At the r²SCAN+U level, VAs2O7 in No. 4 shows a Pugh ratio (K/G) of 1.74, a longitudinal speed of sound of 5.08 km s⁻¹, a vt of 2.90 km s⁻¹, a mean sound velocity vm of 3.22 km s⁻¹, a Debye temperature of 400 K and a minimal lattice thermal conductivity (k_min) of 1.1 W/(m K).
At the r²SCAN+rVV10 level, BaRhPtBi2 in No. 11 shows an optical reflectivity R at 450 nm of 39 %, an optical reflectivity R at 550 nm of 47 %, an optical reflectivity R at 633 nm of 53 % and an optical reflectivity R at 650 nm of 54 %.
At the r²SCAN+U level, LaNiO3 in No. 140 shows an absorptive part ε2 of the interband dielectric function averaged from 800 to 2500 nm of 6.1.
According to r²SCAN+rVV10, TlLaCdBr6 in P-31c has a calculated energy band gap of 3.25 eV.
At the r²SCAN+U level, LiCoP2O7 in No. 1 shows a convex hull distance ΔE_hull of 15 meV atom⁻¹ and a crystallographic density Dx of 3.49 g/cc.
According to r2SCAN, Sc6IrAg5 in No. 71 (remark: metallic, and in good metals electrons carry most of the heat) has a Pugh ratio (K/G) of 2.95, a longitudinal speed of sound of 4.45 km s⁻¹, a vt of 2.15 km s⁻¹, a mean sound velocity vm of 2.42 km s⁻¹, a Debye temperature of 268 K and a minimal lattice thermal conductivity (k_min) of 0.68 W/(m K).
At the r2SCAN level, BaAuIn2Sn in No. 44 shows an optical reflectivity R at 450 nm of 57 %, an optical reflectivity R at 550 nm of 54 %, an optical reflectivity R at 633 nm of 57 % and an optical reflectivity R at 650 nm of 58 %.
At the r2SCAN level, Mg2Pd2Pt3 in No. 12 shows a number of 4d electrons per palladium atom in filled states of 9.4, a barycentre of the filled part of the Pd 4d band referenced to the Fermi energy of -2.80 eV, a number of 5d electrons per platinum atom in filled states of 9.2 and a barycentre of the filled part of the Pt 5d band referenced to the Fermi energy of -3.03 eV.
At the r²SCAN+rVV10 level, Tl3Bi2Cl6F3 in No. 150 shows a convex hull distance ΔE_hull of 80 meV atom⁻¹, an atomization energy per atom of 3.21 eV per atom, a crystallographic density Dx of 5.91 g/cc and an energy of formation including the spin-orbit interaction of -1.478 eV per atom.
According to r2SCAN, Fe3Co3Si2 in No. 160 has a bulk modulus K of 241 GPa.
At the r2SCAN level, Fe3Ge in No. 139 shows a magnetic moment at the Ge site of -0.08 Bohr magnetons.
At the r2SCAN level, Mo5Cr in No. 65 shows a wavelength of the dip in reflectivity of 400 nm and a reflectivity at the bottom of the spectral dip of 57 %.
At the r2SCAN level, SrCa2Mg3 in No. 123 shows a resistivity–mean free path product along the worst axis of 13.7 ×10⁻¹⁶ Ω m².
According to r2SCAN, Ba2V2OSe2F2 in I4/mmm has an electron effective mass of 0.50 m_e.
At the r²SCAN shifted to the HSE06 gap + SOC level, BaPbSiS4 in No. 11 shows a refractive index along the b axis at 589 nm of 2.59, a n (λ = 589 nm, E at 36° to c) of 2.66 and a n (λ = 589 nm, E at 17° to a) of 2.69.
At the r2SCAN level, Na6Sn2S7 in C2/c shows a number of 5s electrons per tin atom in filled states of 1.1, a centroid of the occupied Sn 5s PDOS (E_VBM = 0) of -7.81 eV, a number of 5p electrons per tin atom in filled states of 2.0, a number of 3p electrons per sulfur atom in filled states of 5.0 and a centroid of the occupied S 3p PDOS (E_VBM = 0) of -1.27 eV.